Calculated properties

## antiparallel bilayer of WGe2N4 with its upper layer shifted 5/6 of the cell's long diagonal from AbBcBbA AcCbCcA stacking, sites lettered from the bottom, anions in capitals, AbBcBbA BaAcAaB is at 1/3
r2SCAN+rVV10 results
remark: not checked against measurements
energy relative to the AbBcBbA BaAcAaB stacking: 78.25 meV per unit cell
van der Waals gap (distance between facing atomic planes): 3.189 angstrom

## bilayer of MoSiGeN4 (N-Si-N-Mo-N-Ge-N from the bottom) on MoSiGeN4 (N-Ge-N-Mo-N-Si-N from the bottom) with its upper layer shifted 1/6 of the cell's long diagonal from AbBcBbA AcCbCcA stacking, sites lettered from the bottom, anions in capitals, AbBcBbA BaAcAaB is at 1/3
r2SCAN+rVV10 results
remark: not checked against measurements
energy relative to the AbBcBbA BaAcAaB stacking: 61.12 meV per unit cell
van der Waals gap (distance between facing atomic planes): 3.220 angstrom